Relaxed structures from a DFT study of the aqueous cleavage of the Si-Si bond of SiF3-SiH2F (a cluster model of silicon) by HF; 3 further explicit waters

They can include metastable forms and fragments. Learned potentials proposed many of the starting structures.

The reactants' complex (5 F, 9 H, 3 O and 2 Si atoms, singlet), relaxed in B3LYP-D4 in a continuum of water:
19
pbc="F F F"
F 2.506 1.012 -2.023
Si 1.432 -0.125 -1.631
F 0.022 0.52 -2.045
F 1.714 -1.256 -2.741
Si 1.72 -0.804 0.568
F 2.26 -2.363 0.443
F -0.513 -2.118 -1.049
O 0.945 1.535 0.522
O -2.449 -0.928 -0.186
O -1.745 1.438 0.998
H 0.508 -0.919 1.391
H 2.861 -0.123 1.209
H -1.316 -1.633 -0.676
H -0.014 1.586 0.755
H 1.413 2.077 1.175
H -2.201 -0.08 0.264
H -2.924 -1.451 0.479
H -2.235 2.18 0.605
H -1.982 1.454 1.94

The products' complex (5 F, 9 H, 3 O and 2 Si atoms, singlet), relaxed in B3LYP-D4 in a continuum of water:
19
pbc="F F F"
F -1.698 1.406 0.303
Si -1.47 -0.264 0.402
F -2.409 -0.478 -0.915
F -2.213 -0.285 1.853
Si 0.019 3.895 -0.191
F 0.997 2.584 -0.032
F -1.254 -1.946 0.508
O 0.188 -0.079 0.267
O 0.523 -3.756 -0.459
O 2.018 -1.779 -0.104
H 0.933 5.035 -0.414
H -0.732 4.047 1.068
H -0.293 -3.268 -0.216
H 0.418 -3.999 -1.393
H 1.29 -1.058 0.082
H -0.849 3.665 -1.359
H 0.501 0.841 0.173
H 2.548 -1.892 0.706
H 1.484 -2.669 -0.279

An intermediate (5 F, 9 H, 3 O and 2 Si atoms, singlet), relaxed in B3LYP-D4 in a continuum of water:
19
pbc="F F F"
F 1.662 -1.569 -0.612
Si 2.049 -0.421 0.502
F 2.611 -1.621 1.577
F 3.562 0.156 0.293
Si 0.614 0.212 2.236
F -0.358 1.491 1.853
F 1.451 0.804 -0.58
O -2.524 1.442 0.04
O -0.904 -1.892 -1.832
O -0.89 0.655 -1.744
H 1.363 0.645 3.441
H -0.315 -0.884 2.602
H 0.008 0.81 -1.342
H -1.937 1.588 0.805
H -2.922 2.307 -0.151
H -0.01 -2.063 -1.48
H -0.906 -2.27 -2.726
H -1.586 0.983 -1.051
H -0.967 -0.372 -1.829

The products' complex (5 F, 9 H, 3 O and 2 Si atoms, singlet), relaxed in B3LYP-D4 in a continuum of water:
19
pbc="F F F"
F 0.047 -2.578 -0.089
Si 0.381 -1.193 -0.951
F 1.635 -1.897 -1.791
F -0.756 -1.496 -2.123
Si -1.1 0.224 2.954
F 0.498 -0.09 2.712
F -0.63 -0.251 -0.02
O 0.868 0.402 -1.787
O -0.839 2.314 -2.075
O 1.724 -0.743 0.358
H -1.855 -0.968 2.529
H -1.436 1.434 2.181
H -0.919 2.849 -1.269
H 1.349 0.318 -2.627
H 0.173 1.142 -1.884
H 2.444 -1.386 0.47
H -1.736 1.983 -2.243
H -1.227 0.458 4.407
H 1.377 -0.524 1.249

An intermediate (5 F, 9 H, 3 O and 2 Si atoms, singlet), relaxed in B3LYP-D4 in a continuum of water:
19
pbc="F F F"
F -1.494 -0.057 2.391
Si -0.202 -0.257 1.323
F 1.307 -0.162 0.452
F -0.755 1.1 0.419
Si -1.188 -1.894 -0.061
F -2.23 -1.244 -1.173
F 0.498 -1.43 2.331
O 0.69 1.096 2.473
O 1.544 0.273 -2.079
O -0.51 1.596 -2.188
H -2.024 -2.89 0.671
H -0.229 -2.681 -0.89
H -1.203 1.169 -2.718
H 2.328 0.813 -2.289
H 1.661 1.035 2.501
H 0.634 0.88 -2.22
H 0.385 1.096 3.397
H -0.776 1.484 -1.245
H 1.564 0.074 -1.096
